AlAs2NaO7 [P21/c] / r²SCAN / mean Bader basin volume V_Bader of Na 8.5 Å^3 / mean Bader basin volume V_Bader of Al 3.2 Å^3 / mean Bader basin volume V_Bader of As 7.3 Å^3 / mean Bader basin volume V_Bader of O 14.6 Å^3
NSnY3 [Pm-3m] / r²SCAN / mean Bader basin volume V_Bader of Y 17.0 Å^3 / mean Bader basin volume V_Bader of Sn 43.4 Å^3 / mean Bader basin volume V_Bader of N 15.7 Å^3
Ag3Pd3Te8 [R-3m] / r²SCAN+rVV10 / mean Bader basin volume V_Bader of Ag 23.2 Å^3 / mean Bader basin volume V_Bader of Pd 18.1 Å^3 / mean Bader basin volume V_Bader of Te 31.8 Å^3
Au4BiSb [Amm2] / r²SCAN / mean Bader basin volume V_Bader of Au 23.4 Å^3 / mean Bader basin volume V_Bader of Bi 24.0 Å^3 / mean Bader basin volume V_Bader of Sb 20.9 Å^3
RbS3Ta [P21/m] / r²SCAN+rVV10 / mean Bader basin volume V_Bader of Rb 27.1 Å^3 / mean Bader basin volume V_Bader of Ta 13.4 Å^3 / mean Bader basin volume V_Bader of S 31.2 Å^3
Au2BiIn2 [Cmc21] / r²SCAN / mean Bader basin volume V_Bader of Au 23.5 Å^3 / mean Bader basin volume V_Bader of In 21.6 Å^3 / mean Bader basin volume V_Bader of Bi 28.3 Å^3
InLa2Ni4P3 [P-4m2] / r²SCAN / mean Bader basin volume V_Bader of La 19.8 Å^3 / mean Bader basin volume V_Bader of Ni 13.1 Å^3 / mean Bader basin volume V_Bader of In 17.5 Å^3 / mean Bader basin volume V_Bader of P 18.3 Å^3
C10H7Br3N2O [P-1] / r²SCAN+rVV10 / mean Bader basin volume V_Bader of C 9.1 Å^3 / mean Bader basin volume V_Bader of H 5.9 Å^3 / mean Bader basin volume V_Bader of O 16.1 Å^3 / mean Bader basin volume V_Bader of N 12.8 Å^3 / mean Bader basin volume V_Bader of Br 35.9 Å^3
Ba2MgPt4Zn3 [P-4m2] / r²SCAN / mean Bader basin volume V_Bader of Ba 24.2 Å^3 / mean Bader basin volume V_Bader of Mg 6.6 Å^3 / mean Bader basin volume V_Bader of Pt 27.7 Å^3 / mean Bader basin volume V_Bader of Zn 14.7 Å^3
KNaPrNbO5 [P4/nmm] / r²SCAN / mean Bader basin volume V_Bader of K 20.2 Å^3 / mean Bader basin volume V_Bader of Na 8.2 Å^3 / mean Bader basin volume V_Bader of Pr 16.8 Å^3 / mean Bader basin volume V_Bader of Nb 10.3 Å^3 / mean Bader basin volume V_Bader of O 16.4 Å^3
AgCl6KMg [C2] / r²SCAN+rVV10 / mean Bader basin volume V_Bader of K 21.6 Å^3 / mean Bader basin volume V_Bader of Ag 15.4 Å^3 / mean Bader basin volume V_Bader of Mg 5.5 Å^3 / mean Bader basin volume V_Bader of Cl 32.4 Å^3
C13H13N3O4 [P21] / r²SCAN+rVV10 / mean Bader basin volume V_Bader of C 9.8 Å^3 / mean Bader basin volume V_Bader of H 4.8 Å^3 / mean Bader basin volume V_Bader of O 16.9 Å^3 / mean Bader basin volume V_Bader of N 12.0 Å^3
NaS8V5 [Cm] / r²SCAN / mean Bader basin volume V_Bader of Na 10.9 Å^3 / mean Bader basin volume V_Bader of V 9.5 Å^3 / mean Bader basin volume V_Bader of S 24.1 Å^3
PdRh8 [I4/mmm] / r²SCAN / mean Bader basin volume V_Bader of Rh 13.8 Å^3 / mean Bader basin volume V_Bader of Pd 14.1 Å^3
MgSe3Zn2 [Cc] / r²SCAN / mean Bader basin volume V_Bader of Mg 6.8 Å^3 / mean Bader basin volume V_Bader of Zn 14.8 Å^3 / mean Bader basin volume V_Bader of Se 35.7 Å^3
Ca3Pt2Zn3 [Pnma] / r²SCAN / mean Bader basin volume V_Bader of Ca 14.8 Å^3 / mean Bader basin volume V_Bader of Pt 31.3 Å^3 / mean Bader basin volume V_Bader of Zn 22.1 Å^3
Au2S2Sb [C2/m] / r²SCAN+rVV10 / mean Bader basin volume V_Bader of Au 24.6 Å^3 / mean Bader basin volume V_Bader of Sb 25.3 Å^3 / mean Bader basin volume V_Bader of S 23.3 Å^3
As2FeO8Y [I-4m2] / r²SCAN+U / mean Bader basin volume V_Bader of Y 11.3 Å^3 / mean Bader basin volume V_Bader of Fe 8.2 Å^3 / mean Bader basin volume V_Bader of As 7.7 Å^3 / mean Bader basin volume V_Bader of O 13.7 Å^3
C14H30CoN2O16 [P-1] / r²SCAN+U+rVV10 / mean Bader basin volume V_Bader of N 10.1 Å^3 / mean Bader basin volume V_Bader of H 3.1 Å^3 / mean Bader basin volume V_Bader of Co 9.5 Å^3 / mean Bader basin volume V_Bader of C 7.8 Å^3 / mean Bader basin volume V_Bader of O 16.5 Å^3
NiTi4Zn5 [P4/mmm] / r²SCAN / mean Bader basin volume V_Bader of Ti 12.2 Å^3 / mean Bader basin volume V_Bader of Ni 12.5 Å^3 / mean Bader basin volume V_Bader of Zn 17.0 Å^3
Cr3MnIr12 [P4/mmm] / r²SCAN / mean Bader basin volume V_Bader of Cr 8.7 Å^3 / mean Bader basin volume V_Bader of Mn 9.1 Å^3 / mean Bader basin volume V_Bader of Ir 15.5 Å^3
Zr6AlSn2 [P-62m] / r²SCAN / mean Bader basin volume V_Bader of Zr 19.1 Å^3 / mean Bader basin volume V_Bader of Al 24.7 Å^3 / mean Bader basin volume V_Bader of Sn 31.8 Å^3
Cl6RbScZn [P-31c] / r²SCAN+rVV10 / mean Bader basin volume V_Bader of Rb 28.5 Å^3 / mean Bader basin volume V_Bader of Zn 10.3 Å^3 / mean Bader basin volume V_Bader of Sc 9.6 Å^3 / mean Bader basin volume V_Bader of Cl 31.6 Å^3
MgPd2Zr2 [P4/mbm] / r²SCAN / mean Bader basin volume V_Bader of Mg 8.2 Å^3 / mean Bader basin volume V_Bader of Zr 16.2 Å^3 / mean Bader basin volume V_Bader of Pd 28.0 Å^3